According to LDA, 6H-ZnS (starting from P63mc structure 2) (remark: doubtful: it includes the strain energy of another functional's geometry) has an energy relative to the P63mc (form 1) structure of -0.16 meV/atom.